Simulation summary

According to r2SCAN, substitutional rhodium on the iron site in CuAl2-type iron distannide (1 in every 8 substituted) (remark: not the ground state) has a density of states within about 0.4 eV of the Fermi level of 0.477 states/eV per atom, a spin polarisation near the Fermi level of -19.57 %, a net spin moment of the cell of 15.34 μB and a largest spin moment on one atom of 2.603 μB.
According to BEEF-vdW, Ag5Cu6Al (space group Cm) (remark: doubtful) has a density of states within about 0.4 eV of the Fermi level of 0.270 states/eV per atom.